{"compound": "Ag", "space_group": "Im-3m", "method": "PBEsol", "remark": "doubtful", "structural energy difference ΔE relative to the fcc phase [meV atom⁻¹]": 46.16}